r²SCAN+rVV10 gives Sr-doped polar orthorhombic HfO2 (Pca2₁) with Sr on 3.12% of cation sites and charge-compensating vacancies on 1.56% of O sites ((111) film, -1% biaxial strain, one Hf31SrO63 SQS) (remark: not checked against measurements) a lattice constant a of 5.221 angstrom, a b-axis length of 5.005 angstrom and a c lattice parameter of 5.049 angstrom. r²SCAN+rVV10 predicts that layered hexagonal (held flat) AlN with Ca on 8.33% of the cation sites and Si on 8.33% of the cation sites (clamped to the wurtzite phase's (0001) plane at -3% biaxial strain, one quasi-random Al40Ca4Si4N48 cell) (remark: not checked against measurements) has a lattice constant a of 3.047 angstrom and a c lattice parameter of 5.487 angstrom. r²SCAN predicts that nonpolar layered hexagonal Al0.75Sc0.25N in which the layers are held flat, beryllium substitutes for 6.25% of the cations and 2.08% of the nitrogen sites are left empty to compensate (σ = 0, single SQS configuration, Al33Sc12Be3N47) (remark: not checked against measurements) has a lattice constant a of 3.394 angstrom and a c lattice parameter of 4.240 angstrom. r²SCAN+rVV10 predicts that co-substituted layered hexagonal Al0.75Sc0.25N (no buckling allowed) with Zn at a cation fraction of 2.08% and O at an anion fraction of 2.08% (σ = 0, single SQS configuration, Al35Sc12ZnN47O) (remark: not checked against measurements) has a lattice constant a of 3.395 angstrom and a c lattice parameter of 4.257 angstrom. r²SCAN predicts that Y-doped polar orthorhombic Hf0.5Zr0.5O2 (Pca2₁) with Y on 18.8% of cation sites and charge-compensating vacancies on 4.69% of O sites (σ = 0, single SQS configuration, Hf13Zr13Y6O61) (remark: the polar phase is strongly distorted; a more distorted form of the stress-free polar phase is lower) has a lattice constant a of 5.257 angstrom, a b-axis length of 5.133 angstrom and a c lattice parameter of 5.141 angstrom. r²SCAN gives ZnO in the NaCl (B1) structure containing 8.33% strontium on the metal sites (σ = 0, single SQS configuration, Zn44Sr4O48) (remark: not checked against measurements) a lattice constant a of 4.371 angstrom. LDA predicts that polar orthorhombic (Pca21) HfO2 with Al on 3.12% of the cation sites and Ta on 3.12% of the cation sites (stress-free, one quasi-random Hf30AlTaO64 cell) (remark: not checked against measurements) has a lattice constant a of 5.178 angstrom, a b-axis length of 4.961 angstrom and a c lattice parameter of 4.986 angstrom. r²SCAN gives polar orthorhombic (Pca21) Hf0.5Zr0.5O2 with C on 12.5% of the cation sites (σ = 0, single SQS configuration, Hf14Zr14C4O64) (remark: not checked against measurements) a lattice constant a of 5.285 angstrom, a b-axis length of 5.046 angstrom and a c lattice parameter of 5.096 angstrom.